crystal	space group	system	theory	remark	result
amorphous SiO₂ (4.1 OH/nm²)	-	etch step (*O)2Si(OH)2 + HF(g) → (*O)SiF(OH)2 + *OH (HF breaking the Si-O back bond), four-coordinate silicon site, initial bond distances to oxygen 1.60, 1.63, 1.64 and 1.64 Å, 1.45 nm² cell	rev-vdW-DF2//r2SCAN+rVV10	not checked against measurements; one patch of a glass that a learned potential made; one site of one small amorphous model; the surface is metastable, as it has a lower form	adsorption energy E_ads prior to reaction, with negative values for exothermic adsorption -0.74 eV; reaction energy relative to the separated reactants -0.46 eV; ΔE_rxn (separated reactants → product, most favourable site found) -0.81 eV
AlSb	F4̄3m	Zr substitutional on Al, [defect] = 1×10²⁰ cm⁻³, q = +1, ignoring scattering from mobile carriers	PBEsol (partly with r2SCAN force constants) + T-matrix and Boltzmann transport	the same calculation in r2SCAN missed its lab check on dopants that give free carriers; the defect's scattering is probably a little low	average phonon-defect scattering rate at 0.5 THz 0.39 ns⁻¹; average phonon-defect scattering rate at 1 THz 17 ns⁻¹; average phonon-defect scattering rate at 1.5 THz 130 ns⁻¹; average phonon-defect scattering rate at 2 THz 71 ns⁻¹; average phonon-defect scattering rate at 3 THz 17 ns⁻¹
gas-phase proton-transfer reaction Si(CH₃)₃(NH₂) + NH₃ → Si(CH₃)₂(NH₂)₂ + CH₄	-	-	ωB97X-D3(BJ)	-	ΔS‡(298 K, 1 bar) relative to separated reactants on the singlet surface -159.6 J/(mol K); zero-point energy correction to the activation enthalpy from separated reactants (singlet pathway) 0.6 kJ/mol
HfZrO₄	Pc	W–H complex (W_{Hf}–Hᵢ), polar orthorhombic phase, Hf and Zr in alternate (001) planes, charge +1, spin 1, about C1 symmetry, nucleus: Zr with 7 O at 2.03 to 2.27 Å, 3.37 Å from the atom with the most spin	r2SCAN on HSE06 geometries	hardly checked against measurements for such a metal; the isotropic part is numerically unsure by about 3 MHz; the isotropic part lacks core polarization; in a test radical the isotropic part was over 25% off the all-electron value	⁹¹Zr Fermi contact term A_iso -6.74 MHz
missing O atom near the interface of amorphous Hf₀.₅Zr₀.₅O₂ with amorphous SiO₂	-	1.2 Å into the amorphous Hf0.5Zr0.5O2 from interface 1, total charge 0, reaction: the O vacancy + H2 → 2 H on its cations	r2SCAN+rVV10	one path at one site in one model; the H2 is bound to the site; the start differs between HSE06 and r2SCAN; not checked against measurements	barrier for the forward reaction 0.10 eV; energy difference between final and initial states, E_f − Ei -1.77 eV
fivefold site on the (100) surface of ScF₃	-	reaction Sc(SCH3)* + F* + CH3SH(g) → Sc(SCH3)2* + HF(g) at a top Sc atom (originally bonded to 5 F), cell area 1.62 nm²	RPBE//r2SCAN+rVV10	not checked against measurements; a state may be metastable; includes a rearrangement of the surface	reaction energy of ligand uptake 1.63 eV
InAlP₂ in the P-4m2 structure with 6.25% substitution of Al by C (6.8×10²⁰ cm⁻³)	-	chemically ordered alloy, neutral supercell dopants, host r2SCAN lattice constants, m site symmetry, SOC neglected	LAK on r2SCAN geometries	not checked against measurements; another form is close in energy, and other methods may prefer it; other states lie between the host-like edges	calculated change in Eg with doping (host-like valence edge to host-like conduction edge) 0.001 eV
one adsorbed indium atom at a step with a triangular microfacet (B type) on the (111) surface of aluminum	-	-	transition-state theory on RPBE with r2SCAN+rVV10's prefactor	the same calculation in r2SCAN+rVV10 missed its lab check on barriers; only a scale, as the barrier is under 3 kT	adatom jump rate per path on the terrace at 25 °C 2.8e+11 s⁻¹; adatom jump rate per path on the terrace at 100 °C 3.7e+11 s⁻¹; adatom jump rate per path on the terrace at 250 °C 5e+11 s⁻¹; adatom jump rate per path on the terrace at 400 °C 5.9e+11 s⁻¹
CoSi	P2₁3	free-standing 0.62 nm thick (110) film, 12 layers, Si on both surfaces, cut plane 0.58 Å above the next Co/Si layer, 3.7 F per nm² as an ordered adlayer on the top surface	r2SCAN	magnetic here, unlike the bulk, perhaps spuriously	perpendicular offset Δz of F above the highest-lying atom of the film 1.36 Å; smallest F adatom–Si nearest-neighbour separation 1.62 Å
cubic diamond (C)	-	substitutional W dopant, defect charge 0, spin quantum number 1, point symmetry close to -43m (Td)	HSE06	-	summed spin population Σρ(C) 0.65 electrons; summed spin population Σρ(W) 1.35 electrons
the reaction Mo(PhMe)2* → Mo(cyclo[C(CH2)CHCHCHCHCH])(PhMe)* + H* on Mo(110) precovered with 9.1 O per nm²	-	1.75 nm² cell	RPBE//rev-vdW-DF2	the barrier may be too high, as the path starts above the reactants' lowest state; the layer rearranges into a higher form than its reference, and a lower one may exist; it binds differently on the clean surface; the clean surface's cell may differ in width	transition-state destabilization relative to the clean surface, both energies referenced to the gas (positive = less stable) 1.55 eV
CH₃CH₂OH on the Ru(0001) surface at a cod precoverage of 1.3 molecules nm⁻²	-	1.59 nm² cell, cod: 1,5-cyclooctadiene	r2SCAN+rVV10//rev-vdW-DF2	the same calculation in rev-vdW-DF2 missed its lab check on clean surfaces	energy of adsorption (negative = exothermic) -0.81 eV
amorphous indium-zinc oxide (2:1 In:Zn)	-	O atom (bonded to 4 In; 3.04 Å from the defect) at an O vacancy (charge +2; the missing O was bonded to 3 In; nearest metals In at 2.0 Å, In at 2.0 Å, In at 2.2 Å, In at 3.4 Å and In at 3.4 Å)	LAK on r2SCAN geometries	such values missed their lab check; a learned potential made the glass	¹⁷O C_Q -2.39 MHz
elementary step CH₃C(CH₂)CH₂* → CH₃C(CH)CH₂* + H* on the Al/Cu-terminated η2-CuAl(001) surface, with cell axes ordered b < c < a	-	-	harmonic transition-state theory on r2SCAN+rVV10//rev-vdW-DF2	the same calculation in rev-vdW-DF2 missed its lab check on barriers	log10(k1/s⁻¹), forward step, T = 200 °C -1.4; log10(k1/s⁻¹), forward step, T = 300 °C 1.1; log10(k1/s⁻¹), forward step, T = 400 °C 2.9; base-10 logarithm of the per-site reverse rate constant in s⁻¹ at 300 °C and unit coverages 5.4
β-Si₃N₄	-	Os substitutional on Si, charge +2, spin 1, about Cs symmetry, nucleus: Si with 4 N at 1.71 to 1.79 Å, 3.1 Å from the atom with the most spin, mean of 2 alike	DD-PBE0 on HSE06 geometries	the ground state is unsure	atomic spin population (Voronoi partitioning) 0.010 electrons
ruthenium diffusion along the Σ5 (210)[001] symmetric tilt grain boundary in fcc copper	-	-	RPBE	the same calculation in r2SCAN missed its lab check	segregation energy, E_seg, with respect to the most stable bulk site in Cu (negative for attraction) 0.03 eV